Calculated properties

Q: What does G0W0@ωB97X-D3(BJ)//ωB97X-D3(BJ) give for gaseous BCl2(hfac) (name: dichloro(hexafluoroacetylacetonato)borane) (remark: not checked against measurements)?
A: The IE of occupied level 24, numbered from the top with degenerate levels merged is 24.8 eV, the IE of occupied level 25, numbered from the top with degenerate levels merged is 24.9 eV, the IE of occupied level 26, numbered from the top with degenerate levels merged is 25.7 eV, the IE of occupied level 27, numbered from the top with degenerate levels merged is 25.9 eV, the IE of occupied level 28, numbered from the top with degenerate levels merged is 27.3 eV and the IE of occupied level 29, numbered from the top with degenerate levels merged is 34.4 eV.

Task: estimate the G0W0@ωB97X-D3(BJ)//ωB97X-D3(BJ) result for gaseous SiCl3(iPr-amd) (name: trichloro(N,N'-diisopropylacetamidinato)silane) (remark: not checked against measurements).
Answer: IE of occupied level 24, numbered from the top with degenerate levels merged 21.0 eV, IE of occupied level 25, numbered from the top with degenerate levels merged 22.7 eV, IE of occupied level 26, numbered from the top with degenerate levels merged 24.0 eV, IE of occupied level 27, numbered from the top with degenerate levels merged 24.1 eV, IE of occupied level 28, numbered from the top with degenerate levels merged 24.3 eV and IE of occupied level 29, numbered from the top with degenerate levels merged 24.4 eV